Calculated properties

With HSE06-D3(BJ)//r2SCAN+rVV10, we obtain for the etch step (*O)2SiF2 + HF(g) + HF(g) → (*O)SiF3 + *OH + HF(g) (HF breaking the Si-O back bond, with a second HF as the proton's relay) on OH-terminated α-quartz SiO₂(0001) (9.7 geminal silanols/nm²) (1.44 nm² surface cell) (remark: not checked against measurements) a co-adsorption energy of both molecules before reaction (negative if bound) of -1.10 eV, a reaction energy (from the separated reactants to the separated products) of 0.09 eV, a reaction energy (from the separated reactants to the separated products, at the best site found) of -0.27 eV and a reaction energy (from the separated reactants to the adsorbed products, before desorption) of -0.23 eV.